Calculations on a neutral O interstitial in Y6IrO12 (R-3) (38-atom supercell, referenced to the pure elements) with r2SCAN+rVV10 yield an E_f of 1.20 eV. Calculations on Pb substituting for Ga in AuGa (Pnma) (1 in 16) with HSE06 hybrid DFT (remark: doubtful: it relaxed to a cell whose proportions differ from the given one's by over 8%) yield a DOS within ~0.4 eV of EF of 0.219 states/eV per atom. Calculations on the orthorhombic CaZrO3 (001) surface (Pnma) (11.1 Å slab) with r2SCAN meta-GGA yield an electron affinity χ of 1.71 eV. Calculations on a neutral Te monovacancy (next to 4 Zn) in ordered Cd0.5Zn0.5S0.625Te0.375 (P3m1) (48-atom supercell, referenced to the pure elements) with MACE-MPA-0 (machine-learned potential) yield an E_f of 3.34 eV.